First-principles data

Q: What does rev-vdW-DF2 give for Mn4SeTe3 (space group P4mm) (-1% biaxial strain in the (001) plane)?
A: The out-of-plane strain ε⊥ for the (001) orientation is 0.848 %.

Q: What does DFT-r2SCAN give for Hg2STe (space group P-4m2) (-1% biaxial strain in the (001) plane)?
A: The out-of-plane strain ε⊥ for the (001) orientation is 1.461 %.

Q: What does DFT-PBE give for EuPdPtAs2 (space group P4/nmm) (+1.5% biaxial strain in the (001) plane)?
A: The out-of-plane strain ε⊥ for the (001) orientation is -1.800 %.

Task: estimate the DFT-PBEsol result for NaFeAs (space group P4/nmm) (-2.4% biaxial strain in the (001) plane).
Answer: out-of-plane strain ε⊥ for the (001) orientation 2.604 %

Q: What does DFT-PBEsol give for rutile germanium oxide (space group P42/mnm) (-1% biaxial strain in the (001) plane)?
A: The out-of-plane strain ε⊥ for the (001) orientation is 0.642 %.

Task: estimate the DFT-PBE result for Ba2RuNbO6 (space group P4/mmm) (+3% biaxial strain in the (001) plane).
Answer: out-of-plane strain ε⊥ for the (001) orientation -1.471 %

Q: What does DFT-PBE give for NaCrN2 (space group I-42d) (-1.6% biaxial strain in the (001) plane)?
A: The out-of-plane strain ε⊥ for the (001) orientation is 1.904 %.

Q: What does DFT (LDA) give for KLaTi2O6 (space group P4/mmm) (-2% biaxial strain in the (001) plane)?
A: The out-of-plane strain ε⊥ for the (001) orientation is 1.472 %.

Q: What does PBE+D3(BJ) give for SrSbSe2F (space group P4/nmm) (-1.2% biaxial strain in the (001) plane)?
A: The out-of-plane strain ε⊥ for the (001) orientation is 1.053 %.

Task: estimate the DFT-PBEsol result for CsKY2Cd2N4 (space group I-42m) (+0.8% biaxial strain in the (001) plane).
Answer: out-of-plane strain ε⊥ for the (001) orientation -0.300 %

Task: estimate the DFT-PBE result for YSi2NbO8 (space group I-4) (-1.2% biaxial strain in the (001) plane).
Answer: out-of-plane strain ε⊥ for the (001) orientation 1.237 %

Q: What does r2SCAN+rVV10 give for CuSn3O4 (space group P4mm) (+2% biaxial strain in the (001) plane)?
A: The out-of-plane strain ε⊥ for the (001) orientation is -2.119 %.